Calculated properties

[r2SCAN] FeCuSb2Te2 in No. 26 (remark: not the ground state): cell volume per atom = 29.0 Å³/atom
[r2SCAN+rVV10] MoPt4 in No. 12, Ni_{Pt}, substituted fraction x = 1/24: energy of substitution = 0.22 eV